Simulation summary

Mg3 O4 Zn1 (space group Cm) by r2SCAN+rVV10, at 0 K, by one route → spontaneous polarisation 76.6 μC/cm²